| Formula | Space group | Functional | Result |
|---|---|---|---|
| EuMnC2O6 | R-3 | r2SCAN+U | absolute value of eQV_zz/h at the manganese nucleus 4.28 MHz; highest nuclear quadrupole resonance frequency of manganese 1.29 MHz; electric field gradient V_zz at C 2.85 ×10²¹ V/m²; η of the EFG at C 0.00; electric field gradient V_zz at O 12.2 ×10²¹ V/m²; η of the EFG at O 0.95 |
| Hf6ON | P-31c | r²SCAN | absolute value of eQV_zz/h at the oxygen nucleus 0.096 MHz; highest nuclear quadrupole resonance frequency of oxygen 0.029 MHz; electric field gradient V_zz at N -0.35 ×10²¹ V/m²; η of the EFG at N 0.00; absolute value of eQV_zz/h at the nitrogen nucleus 0.171 MHz; highest nuclear quadrupole resonance frequency of nitrogen 0.128 MHz |